{"compound": "gas-phase reaction RuCl3 + H2 → RuHCl2 + HCl", "method": "PBE0-D3(BJ)", "remark": "not checked against measurements; oxidative addition wasn't searched", "Δ‡H (one step, 298 K, from separated reactants) [kJ/mol]": 43.5, "entropy change from separated reactants to the transition state of one step (298 K, 1 bar) [J/(mol K)]": -116}
{"compound": "the gas-phase insertion Ta(CH3)3Cl2 + SiH2 → Ta(SiH2CH3)(CH3)2Cl2", "method": "CCSD(T)//ωB97X-D3(BJ)", "remark": "the same calculation in ωB97M-V missed its lab check on activation energies; a lower saddle may exist; its basis overbinds saddles with such heavy atoms, so the barrier is probably too low", "singlet TS enthalpy relative to isolated reactants (T = 298 K) [kJ/mol]": 15.1}
{"compound": "gas-phase reaction SbMe3 + H2O → SbMe2(OH) + CH4", "method": "CCSD(T)//PBE0-D3(BJ)", "remark": "not checked against measurements; the barrier from the reactants' complex may be much higher", "Δ‡H (one step, 298 K, from separated reactants) [kJ/mol]": 185.6}
{"compound": "exchange reaction Sn(CH3)4(g) + AlH3(g) → SnH(CH3)3(g) + AlH2(CH3)(g)", "method": "PBE0-D3(BJ)//ωB97X-D3(BJ)", "remark": "not checked against measurements", "singlet TS enthalpy relative to isolated reactants (T = 298 K) [kJ/mol]": 8.9}
{"compound": "gas-phase ligand exchange WH2Cp2 + Al(CH3)3 → WH2(CH3)Cp + Al(CH3)2Cp", "method": "PBE0-D3(BJ)//ωB97X-D3(BJ)", "remark": "not checked against measurements; the saddle lies below the separated products; part of the path wasn't followed, so the barrier may be higher", "singlet TS enthalpy relative to isolated reactants (T = 298 K) [kJ/mol]": 132.2}
{"compound": "the gas-phase reaction ZnMe(NHEt) → ZnHMe + HN=CHMe", "method": "r2SCAN-D4//PBE0-D3(BJ)", "remark": "not checked against measurements", "one-step enthalpy of the transition state relative to the reactants at 298 K [kJ/mol]": 151.3}
{"compound": "gas-phase reaction As(OiPr)3 → AsH(OiPr)2 + Me2CO", "method": "r2SCAN-D4//PBE0-D3(BJ)", "remark": "not checked against measurements", "one-step enthalpy of the transition state relative to the reactants at 298 K [kJ/mol]": 179.2}
{"compound": "gas-phase reaction ZnHCl → Zn + HCl", "method": "ωB97M-V//PBE0-D3(BJ)", "remark": "not checked against measurements; the program warned about an electronic state", "one-step enthalpy of the transition state relative to the reactants at 298 K [kJ/mol]": 292.2, "Gibbs activation energy of the one-step reaction at 298 K and 1 bar [kJ/mol]": 286, "Gibbs activation energy of the one-step reaction at 500 K and 1 bar [kJ/mol]": 283, "Gibbs activation energy of the one-step reaction at 700 K and 1 bar [kJ/mol]": 280}
{"compound": "the gas-phase reaction SiH3(CH2SiMe3) → SiH2 + SiMe4", "method": "r2SCAN-D4//PBE0-D3(BJ)", "remark": "the same calculation in ωB97M-V missed its lab check", "one-step enthalpy of the transition state relative to the reactants at 298 K [kJ/mol]": 272.0}
{"compound": "the gas-phase abstraction SiH(CH3)3 + O → Si(CH3)3 + OH", "method": "r2SCAN-D4//ωB97X-D3(BJ)", "remark": "the same calculation in ωB97M-V missed its lab check on activation energies; a lower saddle may exist", "transition-state enthalpy relative to the separated reactants at 298 K for the triplet pathway [kJ/mol]": -37.7}
{"compound": "gas-phase oxidative addition of H2 to Ir(acac)(CO)2 to give IrH2(acac)(CO)2", "system": "acac: acetylacetonate", "method": "r2SCAN-D4//ωB97X-D3(BJ)", "remark": "the same calculation in ωB97M-V missed its lab check on activation energies", "singlet TS enthalpy relative to isolated reactants (T = 298 K) [kJ/mol]": 97.1}
{"compound": "gas-phase reaction SiH3(NsBu2) + NH3 → SiH2(NH2)(NsBu2) + H2", "method": "ωB97M-V//PBE0-D3(BJ)", "remark": "not checked against measurements; the barrier from the reactants' complex may be much higher", "Δ‡H (one step, 298 K, from separated reactants) [kJ/mol]": 152.0, "one-step Gibbs activation energy at 298 K and 1 bar with respect to the free reactants [kJ/mol]": 201, "one-step Gibbs activation energy at 500 K and 1 bar with respect to the free reactants [kJ/mol]": 235, "one-step Gibbs activation energy at 700 K and 1 bar with respect to the free reactants [kJ/mol]": 268}
{"compound": "gas-phase reaction Nb(OtBu)5 → Nb(OH)(OtBu)4 + Me2C=CH2", "method": "ωB97M(2)//ωB97M-V", "remark": "not checked against measurements", "one-step enthalpy of the transition state relative to the reactants at 298 K [kJ/mol]": 200.5}
{"compound": "the gas-phase reaction Zn(dmap)2 + H2O → Zn(OH)(dmap) + Hdmap", "system": "dmap: 1-dimethylamino-2-propoxo", "method": "r2SCAN-D4//PBE0-D3(BJ)", "remark": "not checked against measurements; the saddle lies below the separated products; the reactants first form a complex; the barrier from the reactants' complex may be much higher", "Δ‡H (one step, 298 K, from separated reactants) [kJ/mol]": -36.9}
{"compound": "gas-phase abstraction Nb((CH3)3CN)(N(CH3)2)3 + H → Nb(CH3C(CH2)(CH3)N)(N(CH3)2)3 + H2", "method": "PBE0-D3(BJ)//ωB97X-D3(BJ)", "remark": "the same calculation in ωB97M-V missed its lab check on activation energies", "enthalpy barrier at 298 K with respect to the free reactants on the doublet potential energy surface [kJ/mol]": 28.1}
{"compound": "gas-phase reaction MoO2F2 + H2 → MoO2HF + HF", "method": "PBE0-D3(BJ)", "remark": "not checked against measurements", "Δ‡H (one step, 298 K, from separated reactants) [kJ/mol]": 150.0, "entropy change from separated reactants to the transition state of one step (298 K, 1 bar) [J/(mol K)]": -114}
{"compound": "the gas-phase reaction Al(NHtBu)3 → Al(NH2)(NHtBu)2 + Me2C=CH2", "method": "r2SCAN-D4//PBE0-D3(BJ)", "remark": "not checked against measurements", "one-step enthalpy of the transition state relative to the reactants at 298 K [kJ/mol]": 265.0}
{"compound": "gas-phase reaction Mo(NtBu)2(NMe2)2 + SiH4 → Mo(NtBu)2H(NMe2) + SiH3(NMe2)", "method": "ωB97M(2)//ωB97M-V", "remark": "not checked against measurements; a lower saddle may have been missed", "Δ‡H (one step, 298 K, from separated reactants) [kJ/mol]": 37.1}
{"compound": "gas-phase reaction of IrCl3 with NH3 giving the oxidative-addition product IrH(NH2)Cl3", "method": "PW6B95-D3(BJ)//ωB97X-D3(BJ)", "remark": "the same calculation in ωB97M-V missed its lab check on activation energies; spin-contaminated; strong spin-orbit coupling is left out", "singlet TS enthalpy relative to isolated reactants (T = 298 K) [kJ/mol]": 6.6}
{"compound": "gas-phase reaction W(OiPr)6 + H2O → W(OH)(OiPr)5 + iPrOH", "method": "ωB97M(2)//PBE0-D3(BJ)", "remark": "not checked against measurements; the barrier from the reactants' complex may be much higher", "Δ‡H (one step, 298 K, from separated reactants) [kJ/mol]": 85.6}
{"compound": "gas-phase reaction AlMe2(NHiPr) → AlMe2(NH2) + propene", "method": "ωB97M(2)//PBE0-D3(BJ)", "remark": "not checked against measurements", "one-step enthalpy of the transition state relative to the reactants at 298 K [kJ/mol]": 306.2}
{"compound": "gas-phase reaction SbH2(NHMe) → SbH + MeNH2", "method": "ωB97M(2)//PBE0-D3(BJ)", "remark": "not checked against measurements; the products need a change of spin", "one-step enthalpy of the transition state relative to the reactants at 298 K [kJ/mol]": 180.8}
{"compound": "gas-phase reaction Ir(hfac)(CO)2 + H2 → IrH(CO)2 + Hhfac", "system": "hfac: hexafluoroacetylacetonato", "method": "ωB97M-V", "remark": "not checked against measurements; the saddle lies below the separated products; oxidative addition wasn't searched", "Δ‡H (one step, 298 K, from separated reactants) [kJ/mol]": 108.5, "one-step Gibbs activation energy at 298 K and 1 bar with respect to the free reactants [kJ/mol]": 137, "one-step Gibbs activation energy at 500 K and 1 bar with respect to the free reactants [kJ/mol]": 159, "one-step Gibbs activation energy at 700 K and 1 bar with respect to the free reactants [kJ/mol]": 182, "entropy change from separated reactants to the transition state of one step (298 K, 1 bar) [J/(mol K)]": -97}
{"compound": "silylation channel of the gas-phase SnCl4 + SiH2Cl2 reaction leading to Sn(SiHCl2)Cl3 + HCl", "method": "r2SCAN-D4//ωB97X-D3(BJ)", "remark": "not checked against measurements", "singlet TS enthalpy relative to isolated reactants (T = 298 K) [kJ/mol]": 185.5}
{"compound": "exchange reaction TiCl4(g) + SiH2I2(g) → TiCl3I(g) + SiH2ClI(g)", "method": "r2SCAN-D4//ωB97X-D3(BJ)", "remark": "not checked against measurements", "singlet TS enthalpy relative to isolated reactants (T = 298 K) [kJ/mol]": 97.5}
{"compound": "gas-phase reaction Zr(CH3)2Cp2 → Zr(CH2)Cp2 + CH4", "method": "PBE0-D3(BJ)", "remark": "the same calculation in ωB97M-V missed its lab check on main-group barriers", "Eyring activation enthalpy at 298 K (single step) [kJ/mol]": 152.6, "entropy of activation at 298 K and 1 bar for a single step [J/(mol K)]": -17}
{"compound": "gas-phase reaction In(NMe2)3 + H2O → In(NMe2)2(OH) + HNMe2", "method": "r2SCAN-D4//PBE0-D3(BJ)", "remark": "not checked against measurements; the saddle lies below the separated products; the reactants first form a complex; the barrier from the reactants' complex may be much higher", "Δ‡H (one step, 298 K, from separated reactants) [kJ/mol]": -57.3}
{"compound": "the gas-phase protolysis SiCl4 + H2O2 → SiCl3OOH + HCl", "method": "ωB97M-V//ωB97X-D3(BJ)", "remark": "this method missed its lab check on activation energies", "singlet TS enthalpy relative to isolated reactants (T = 298 K) [kJ/mol]": 97.7}
{"compound": "gas-phase reaction CH3NHCH2CH2N(CH3)CH3 → CH3N(CH3)CHCH2 + CH3NH2", "method": "PBE0-D3(BJ)", "remark": "the same calculation in ωB97M-V missed its lab check on main-group barriers", "Eyring activation enthalpy at 298 K (single step) [kJ/mol]": 258.2, "entropy of activation at 298 K and 1 bar for a single step [J/(mol K)]": -8}
{"compound": "gas-phase reaction Al(C2H5)2(EtCp) → AlH(C2H5)(EtCp) + C2H4", "method": "rev-vdW-DF2//PBE0-D3(BJ)", "remark": "the same calculation in ωB97M-V missed its lab check on main-group barriers", "Eyring activation enthalpy at 298 K (single step) [kJ/mol]": 134.3}
{"compound": "gas-phase reaction La(iPr-fmd)3 + NH3 → La(NH2)(iPr-fmd)2 + HiPr-fmd", "system": "iPr-fmd: N,N'-diisopropylformamidinato", "method": "r2SCAN-D4//PBE0-D3(BJ)", "remark": "not checked against measurements; the saddle lies below the separated products; the barrier from the reactants' complex may be much higher", "Δ‡H (one step, 298 K, from separated reactants) [kJ/mol]": -11.3}
{"compound": "formation of SiH2Cl and HCl from SiH2Cl2 and a free H atom via gas-phase abstraction", "method": "r2SCAN-D4//ωB97X-D3(BJ)", "remark": "the same calculation in ωB97M-V missed its lab check on activation energies; part of the path wasn't followed, so the barrier may be higher", "enthalpy barrier at 298 K with respect to the free reactants on the doublet potential energy surface [kJ/mol]": 30.3}